Simulation summary

| formula | space group | theory | result |
|---|---|---|---|
| PdCa₂ | I4/mcm | DFT (r2SCAN) | resistivity times mean free path along worst axis 23.9 ×10⁻¹⁶ Ω m² |
| Co₃La₂ | Cmce | DFT (r2SCAN) | elastic constant (C11) 117 GPa; elastic constant (C12) 36.7 GPa; elastic constant (C13) 50.3 GPa; elastic constant (C22) 90.4 GPa; elastic constant (C23) 46.1 GPa; elastic constant (C33) 105 GPa |
| PtLi₂H₂ | Immm | DFT (r2SCAN) | unscreened plasma energy of free electrons 4.42 eV; least unscreened plasma energy over polarisations 0.99 eV; lowest plasmon 3.73 eV; width of clear window above plasmon 0.00 eV; plasmonic quality −ε1/ε2 at 633 nm 2.4; sunlight absorbed by an opaque piece 40 % |
| Co₁₂Eu₂P₇ | P6̄ | DFT (r2SCAN) | volume 12 Å³/atom |
| YbBaAsBr | R3m | r²SCAN+rVV10 | permittivity at 633 nm (ε1) 7.2; permittivity at 633 nm (ε2) 2.4 |
| C24H32Br2N4O6 | P-1 | r²SCAN+rVV10 | shear modulus 6.2 GPa; Young's modulus 16.0 GPa; Poisson ratio 0.29; density 1.69 g/cm³; hydrostatic bulk modulus 11.7 GPa; universal anisotropy index 7.6 |
| RhRuScSb | F4̄3m | DFT (r2SCAN) | states at Fermi level with spin-orbit coupling 0.40 per eV per atom |
| Zn₄Ag₄Mg | I4/mmm | DFT (r2SCAN) | interband ε2 (0.5 eV) 61; interband ε2 (0.75 eV) 19; interband ε2 (1 eV) 18; interband ε2 (1.25 eV) 20; interband ε2 (1.5 eV) 20; interband ε2 (2 eV) 11 |
| CaMg4Pt2 | P42/mnm | DFT (r2SCAN) | width of hyperbolic range 0.00 eV; mean interband ε2 from 800 to 2500 nm 33 |
| Fe₅ZrSi₃ | P4/mmm | DFT (r2SCAN) | elastic constant (C11) 224 GPa; elastic constant (C12) 118 GPa; elastic constant (C13) 149 GPa; elastic constant (C33) 222 GPa; elastic constant (C44) 128 GPa; elastic constant (C66) 119 GPa |
| ZnAu₂Ag₃ | Cmmm | DFT (r2SCAN) | field gradient Vzz (Zn) 2.03 ×10²¹ V/m²; field gradient's asymmetry (Zn) 0.21; quadrupole coupling size (Zn) 6.00 MHz; highest NQR line (Zn) 1.78 MHz |
| Ca8AsP3Br4 | R-3m | r²SCAN+rVV10 | mean Bader charge (Ca) 1.46 e; mean Bader charge (As) -2.00 e; mean Bader charge (P) -2.04 e; mean Bader charge (Br) -0.88 e |
| Mg₂AgCs₃Br₉ | P3̄m1 | hybrid DFT (HSE06) | calculated gap of one spin 3.83 eV |
| NbAs | Cmcm | DFT (r2SCAN) | reflectance (450 nm) 47 %; reflectance (550 nm) 51 %; reflectance (633 nm) 52 %; reflectance (650 nm) 53 % |
| AuHf₄C₂As | P6̄m2 | DFT (r2SCAN) | mean Bader charge (Hf) 1.83 e; mean Bader charge (Au) -1.45 e; mean Bader charge (C) -2.23 e; mean Bader charge (As) -1.43 e |
| Ca6N3IF2 | P-3m1 | hybrid DFT (HSE06) | calculated band gap 2.7 eV |